Calculated properties

With r2SCAN+rVV10, we obtain for the reaction Ru(tmm)(CO)3 → Ru(tmm)(CO)2* + CO (Ru(tmm)(CO)3 = tricarbonyl(trimethylenemethane)ruthenium) at a full inhibitor layer of bis(dimethylamino)dimethylsilane (bound by SiMe2(NMe2)2 + H* → SiC4H12N* + C2H7N; 1.8 per nm²), less one molecule per cell, on amorphous Al2O3 with 7.2 OH/nm² (1.11 nm² surface unit cell) (remark: an unconfirmed saddle; one patch of a glass that a learned potential made; the slab has a lower form) a reacting Ru-O distance at the transition state of 2.67 Å and a reacting Ru-C distance at the transition state of 2.51 Å.
Calculations on the gas-phase dissociative electron attachment e⁻ + In(vinyl) → In + C2H3⁻ with PBE0-D3(BJ)//ωB97X-D3(BJ) (remark: not checked against measurements) yield a thermochemical threshold energy at 0 K of 1.97 eV.
Calculations on a surface Al atom (bonded to 6 Ru and 4 Al, and to Cl of the adsorbate; level with the adsorbate-free surface's top heavy atom) beside reacted BCl3 (split into BCl2 (on Ru) and Cl (on Al and Ru)) on bare RuAl(110) surface (adsorbed at an areal density of 1.00/nm²) with PBEsol ΔSCF on r2SCAN+rVV10 geometries (remark: its lab check passed, but had no case like this; its calibration, in a metal, may not carry over; other products may be lower) yield a core-level Al 2p3/2 binding energy (from the Fermi level, calibrated to one measured line) of 72.57 eV.
With HSE06 (relaxed in HSE06), we obtain for Cl interstitial in amorphous In-Ga-Zn-O (In:Ga:Zn = 1:2:1) (site where it sits as a chloride ion in charge state -1, Cl bonded to two In atoms at 2.57 and 2.82 Å, EF at the CBM, relative to ½Cl2) (remark: a learned potential made the glass; not checked against measurements; one site in one model) a formation energy (charge -1) of -1.16 eV.
With LAK + Boltzmann transport with a constant mean free path, we obtain for Cu8BaP4 in I4/m (r²SCAN geometry) (remark: not checked against measurements) a transverse orbital magnetoresistance Δρ/ρ (averaged over three axes, with field times mean free path at 100 T nm) of 2.5 %, a transverse orbital magnetoresistance Δρ/ρ (averaged over three axes, with field times mean free path at 1000 T nm) of 50 %, a longitudinal orbital magnetoresistance Δρ/ρ (averaged over three axes, with field times mean free path at 100 T nm) of 1.3 % and a longitudinal orbital magnetoresistance Δρ/ρ (averaged over three axes, with field times mean free path at 1000 T nm) of 23 %.
Calculations on Al-terminated θ-CuAl2(110) with 16.0 O atoms per nm², deposited at random and annealed (mean of 2 samples, cut with its top layer 1.35 Å above the next (Al) layer, termination variant 1, 163 Å² surface cell) with LAK + Boltzmann transport (remark: the same calculation in r2SCAN missed its lab check on pure metals) yield a diffuseness 1 - p of electron scattering (share of drift momentum lost, 0 if specular) of 0.713, an added resistivity times thickness per surface of a thick film (averaged over current directions) of 9.57 μΩ cm nm, an added resistivity times thickness per surface of a thick film (current along [001]) of 9.38 μΩ cm nm and an added resistivity times thickness per surface of a thick film (current along [1-10]) of 9.77 μΩ cm nm.
Calculations on an Zn adatom on Zn(0001) with r2SCAN+rVV10 yield a distance to the nearest Zn atom (at its lowest site) of 2.77 Å, a height above the clean surface's outermost atom (at its lowest site) of 2.41 Å, a Bader charge (at its lowest site) of 0.00 e, a magnitude of its Hirshfeld spin moment (at its lowest site) of 0.00 μB and an energy in the hcp hollow less that in the fcc hollow of 0.004 eV.
Calculations on a complex of an interstitial H atom and an interstitial H atom in hafnia in Pca21 (charge 0, C1 symmetry, local vibrational mode: the 3rd highest of 4, mainly a rattling of the whole H2 molecule) with HSE06 at r2SCAN's lattice yield a harmonic wavenumber of 979 cm-1.
Calculations on dissociative electron attachment to gas-phase AlFCl yielding AlCl⁻ + F with B2GP-PLYP-D3(BJ)//ωB97X-D3(BJ) (remark: not checked against measurements) yield a thermochemical threshold energy at 0 K of 4.54 eV.
Calculations on the reaction Pd(CO)4(g) + e⁻ → Pd(CO)3⁺(g) + CO(g) + 2e⁻ with r2SCAN-D4//ωB97X-D3(BJ) (remark: not checked against measurements) yield a thermochemical threshold energy at 0 K of 9.19 eV.
Calculations on a Na substitutional on Ga in β-gallium(III) oxide (octahedrally coordinated Ga site, q = -2, without phonon-carrier scattering, orientation-averaged) with r2SCAN + T-matrix and Boltzmann transport (remark: this method missed its lab check on dopants that give free carriers; the defect's scattering is probably a little low) yield a lattice thermal conductivity at 300 K (1e17 defects/cm³) of 18.7 W/(m K), a lattice thermal conductivity at 300 K (1e18 defects/cm³) of 18.7 W/(m K), a lattice thermal conductivity at 300 K (1e19 defects/cm³) of 18.5 W/(m K), a lattice thermal conductivity at 300 K (1e20 defects/cm³) of 16.5 W/(m K) and a lattice thermal conductivity at 300 K (1e21 defects/cm³) of 10.1 W/(m K).
With r2SCAN+rVV10 with PBEsol's Born charges and ε∞, we obtain for rutile TiO2 with 1 In_Ti and 1 Li_i per 8-f.u. cell (lowest-energy configuration found, relaxed to zero stress, space group P1, ideal rutile axes with a ≤ b, single domain at 0 K and constant strain) (remark: this method missed its lab check; functionals disagree on how polar it is; the cell is polar, so this may be a frozen ferroelectric's response; undoped rutile TiO2 comes out much too soft) a lowest principal static permittivity of 46.9, a middle principal static permittivity of 97.4 and a highest principal static permittivity of 138.
Calculations on Er-doped rutile TiO2 with 2 Er replacing Ti and 1 O vacancy per 12 formula units (lowest arrangement found, stress-free, space group Pm, the ideal rutile cell's axes a ≤ b, single domain at 0 K and fixed strain) with DFT (PBEsol) (remark: the same calculation in r2SCAN+rVV10 missed its lab check; the rutile cell can't hold a distortion that may lower it; a very soft mode makes the permittivity uncertain along one axis; functionals disagree on whether it's polar; the cell is polar, so this may be a frozen ferroelectric's response; its symmetry isn't settled; undoped rutile TiO2 comes out much too soft) yield a lowest principal static permittivity of 23.1, a middle principal static permittivity of 50.5 and a highest principal static permittivity of 131.
With rev-vdW-DF2, we obtain for SiH3SiHSiH3 adsorbed on Ru/Si-terminated CsCl-type RuSi(110) precovered with 1.2 dmbd per nm² (1.7 nm² cell, dmbd: 2,3-dimethylbutadiene) (remark: this method missed its lab check on clean surfaces; a bond is so stretched that an adsorbate may be little more than its pieces; an adsorbed state may be short-lived; the clean surface's cell may differ in width) a change in adsorption energy from the clean surface (positive if weaker) of 0.46 eV.
Calculations on the gas-phase dissociative ionization e⁻ + Ir(allyl)2 → Ir(allyl) + allyl⁺ + 2 e⁻ with r2SCAN-D4//ωB97X-D3(BJ) (remark: not checked against measurements) yield a thermochemical threshold energy at 0 K of 11.93 eV.
With harmonic transition-state theory on optB88-vdW//rev-vdW-DF2, we obtain for the bimolecular step Ta(CH3CH(CH2)CH3)Br4_ads + H_ads → TaBr4_ads + CH3CH(CH3)CH3_ads on the Al-terminated Al3Ta(110) slab (remark: the same calculation in rev-vdW-DF2 missed its lab check on barriers) a log10 of the forward rate constant in s⁻¹ (200 °C, per site at unit coverages) of 8.6, a log10 of the forward rate constant in s⁻¹ (300 °C, per site at unit coverages) of 9.5, a log10 of the forward rate constant in s⁻¹ (400 °C, per site at unit coverages) of 10.1 and a log10 of the backward rate constant in s⁻¹ (300 °C, per site at unit coverages) of -6.6.
With harmonic transition-state theory on RPBE//rev-vdW-DF2, we obtain for the reaction Ti(CH3CH(CH3)O)(NH)* + H* → Ti(NH)* + CH3CH(CH3)OH* on N/Ti-terminated TiN(100) (remark: the saddle is only one stage's, and another may be higher; DFT didn't follow the whole path) a log10 of the forward rate constant in s⁻¹ (200 °C, per site at unit coverages) of -7.4, a log10 of the forward rate constant in s⁻¹ (300 °C, per site at unit coverages) of -3.6, a log10 of the forward rate constant in s⁻¹ (400 °C, per site at unit coverages) of -1.0 and a log10 of the backward rate constant in s⁻¹ (300 °C, per site at unit coverages) of 11.7.
With B2GP-PLYP-D3(BJ)//ωB97X-D3(BJ), we obtain for the gas-phase dissociative ionization e⁻ + CF3COOH → CF3CO⁺ + OH + 2 e⁻ (parent molecule: trifluoroacetic acid) (remark: this method's mean absolute error is over its lab check's limit) a thermochemical threshold energy at 0 K of 13.18 eV.
With rev-vdW-DF2, we obtain for CH2CCCHCH2CHC adsorbed on Ir(111) a net Bader charge on the adsorbate of -0.69 e, a work function change on adsorption (one adsorbate per 1.03 nm²) of -1.06 eV and a highest harmonic wavenumber of the adsorbate of 3032 cm-1.
Calculations on an interstitial C atom in w-aluminum nitride (defect charge of -2) with DFT (r2SCAN) yield an on-site force constant of C (softest direction) of 17.7 eV/Å², an on-site force constant of C (intermediate direction) of 22.5 eV/Å² and an on-site force constant of C (stiffest direction) of 43.5 eV/Å².
With DFT (r2SCAN), we obtain for B-doped wurtzite GaN with B on 16.7% of cation sites ((0001) film, -3% epitaxial strain, one Ga40B8N48 SQS supercell) (remark: not checked against measurements) a static permittivity perpendicular to c (at fixed strain) of 9.06 and a static permittivity along c (at fixed strain) of 11.42.
With r2SCAN+rVV10, we obtain for Hf0.5Zr0.5O2 (Pca2₁) doped with Si at 9.38% of the cation sublattice (at zero stress, single quasirandom Zr15Hf14Si3O64 supercell without domain walls, tensor axes: 1 long axis, 3 along P (P = 0 in fluorite)) (remark: not checked against measurements) a piezoelectric constant e31 of -2.35 C/m², a piezoelectric constant e32 of -2.61 C/m², a piezoelectric constant e15 of -0.39 C/m² and a piezoelectric constant e24 of 1.11 C/m².
Calculations on CHC(O)O* → CO2* + CH* on Cu(111) with RPBE//rev-vdW-DF2 (remark: not checked against measurements) yield a reaction energy (each species adsorbed separately) of -0.48 eV.
With PBE0-D3(BJ), we obtain for the gas-phase reaction TiCl3(O2CH) → TiHCl3 + CO2 (remark: not checked against measurements) a reaction enthalpy at 298 K of 130.8 kJ/mol and a reaction entropy at 298 K and 1 bar of 146 J/(mol K).
Calculations on a (001)-oriented LaNiO3/P4mm-BaTiO3/LaNiO3 heterostructure with LaO-terminated electrodes under short-circuit boundary conditions (17 cation layers, TiO2-terminated, cubic perovskite LaNiO3 strained to match the film, abrupt interfaces, single domain) with PBEsol with a finer k-mesh on r2SCAN+rVV10 geometries (remark: the same calculation in HSE06 missed its lab check; carriers spilled into the film in r2SCAN+rVV10, so barriers and fields reflect a pinned band edge, not the interface) yield an electron barrier (interface that the polarization points away from) of 0.40 eV, an electron barrier (interface that the polarization points toward) of -0.28 eV, a hole barrier (interface that the polarization points away from) of 1.40 eV and a hole barrier (interface that the polarization points toward) of 2.08 eV.
Calculations on Zr-doped ZnO (P63mc, 2.78% of Zn sites substituted, 1.2×10²¹ cm⁻³) (regularly spaced neutral dopants, constrained to the pristine r2SCAN cell, no SO coupling) with HSE06 on r2SCAN geometries (remark: not checked against measurements) yield a number of free electrons per dopant of 2 and a calculated band gap of the undoped host of 2.514 eV.
Calculations on the gas-phase reaction Cu2(Me-amd)2 → 2 Cu(Me-amd) (Me-amd: N,N'-dimethylacetamidinate) with CCSD(T)//PBE0-D3(BJ) (remark: not checked against measurements) yield a dissociation enthalpy at 298 K of 440.0 kJ/mol.
Calculations on polar Pca2₁ ZrO2 with cation-site Ta and anion-site N fractions of 12.5% and 6.25% respectively (unstressed, disorder represented by a single Zr28Ta4O60N4 quasirandom cell) with DFT (LDA) (remark: not checked against measurements) yield a lattice constant a of 5.199 Å, a lattice constant b of 4.994 Å and a lattice constant c of 5.021 Å.
With PBE0-D3(BJ)/SMD//B3LYP-D4, we obtain for the cleavage of the Si–N bond of the silicon nitride cluster model Si(NH2)3-NHSiH3 by HF in aqueous solution (microsolvated by 3 extra waters, 1 mol/L etchant, associative route) (remark: this method missed its lab check) a Gibbs energy of the reactant complex relative to the separated reactants (25 °C) of -4.4 kJ/mol, a Gibbs energy of the first transition state relative to the separated reactants (Si-F forms, 25 °C) of 12.6 kJ/mol, a Gibbs energy of the first intermediate relative to the separated reactants (adduct, 25 °C) of -48.7 kJ/mol, a Gibbs energy of the second intermediate relative to the separated reactants (adduct, 25 °C) of 5.0 kJ/mol, a Gibbs energy of the third transition state relative to the separated reactants (H transfer, 25 °C) of 8.0 kJ/mol and a Gibbs energy of the third intermediate relative to the separated reactants (adduct, 25 °C) of -8.8 kJ/mol.
With DFT (r2SCAN), we obtain for S-doped InAs (F-43m, 2.8×10²⁰ cm⁻³, 1.56% of As sites substituted) (uncharged dopants in a regular array, lattice held at its r2SCAN+rVV10 size and shape before doping, -43m symmetry at the dopant) (remark: not checked against measurements) a mean nearest-neighbor distance of S of 2.664 Å, a displacement of S from the lattice site of 0.00 Å and a mean nearest-neighbor distance of the replaced atom in the undoped host of 2.634 Å.
Calculations on gaseous Rh(SiCl3)Cl2 with ωB97M-V//ωB97X-D3(BJ) (remark: a ground state's spin is unsure) yield an energy of the triplet relative to the singlet of 6.4 kJ/mol.
Calculations on P21/c monoclinic Hf0.5Zr0.5O2 with cation-site Ta (3.12%) and anion-site N (1.56%) (unstressed, disorder represented by a single Zr16Hf15TaO63N quasirandom cell) with r2SCAN+rVV10 yield a mean Bader charge of Ta of 2.96 e, a mean Bader charge of Hf of 2.72 e, a mean Bader charge of Zr of 2.68 e, a mean Bader charge of O of -1.35 e and a mean Bader charge of N of -1.67 e.